Simulation summary

When Cr2V2O7 (space group P-1) is calculated with r2SCAN+U, the bulk modulus is 217 GPa.
When Li3AlF6 (space group C2/m) is calculated with r2SCAN meta-GGA, the bulk modulus is 49 GPa.
We ran r2SCAN+rVV10 on Mn2NbSi (space group Fm-3m) and found that its bulk modulus is 250 GPa.
When Li6MgSe4 (space group P-42m) is calculated with r2SCAN meta-GGA, the bulk modulus is 35 GPa.
We ran r2SCAN meta-GGA on Sc2Ni6Ga5 (space group Pm-3) and found that its bulk modulus is 151 GPa.
We ran r2SCAN meta-GGA on Rb2KZrSeClF4 (space group I4mm) and found that its bulk modulus is 24 GPa.
We ran r2SCAN meta-GGA on Mg4BeSi5F30 (space group P1) and found that its bulk modulus is 27 GPa.
We ran r2SCAN meta-GGA on NaFeCr4S8 (space group F-43m) and found that its bulk modulus is 79 GPa.
When Ta4VB2As (space group I4/mcm) is calculated with r2SCAN meta-GGA, the bulk modulus is 257 GPa.
We ran r2SCAN meta-GGA on CdZn4Te5 (space group P21) and found that its bulk modulus is 47 GPa.
When Rh3WO8 (space group Immm) is calculated with r2SCAN meta-GGA, the bulk modulus is 253 GPa.
When Cu2MoO5 (space group C2/m) is calculated with r2SCAN+U, the bulk modulus is 64 GPa.
We ran r2SCAN+U on In3WO6 (space group R-3) and found that its bulk modulus is 184 GPa.
We ran r2SCAN meta-GGA on Ru3H (space group P63/mmc) and found that its bulk modulus is 323 GPa.
When Mn3Al2 (space group R3) is calculated with r2SCAN meta-GGA, the bulk modulus is 79 GPa.
When SrLa5Ni2N6 (space group P4/nmm) is calculated with r2SCAN meta-GGA, the bulk modulus is 116 GPa.
When La4SbO4I (space group P2/m) is calculated with r2SCAN+D4, the bulk modulus is 81 GPa.
We ran r2SCAN meta-GGA on MgInGaO4 (space group R3m) and found that its bulk modulus is 169 GPa.
When CaF2-type NiSi2 is calculated with r2SCAN meta-GGA, the bulk modulus is 163 GPa.
When ScPdAs (space group Pnma) is calculated with r2SCAN meta-GGA, the bulk modulus is 131 GPa.
When Li5AsO (space group Pnma) is calculated with r2SCAN meta-GGA, the bulk modulus is 44 GPa.
We ran r2SCAN meta-GGA on double perovskite LiBa2ReO6 and found that its bulk modulus is 94 GPa.
We ran r2SCAN meta-GGA on SrCaRu4As4 (space group Cmmm) and found that its bulk modulus is 81 GPa.
We ran r2SCAN+rVV10 on NiN2O2F4 (space group Pnnm) and found that its bulk modulus is 45 GPa.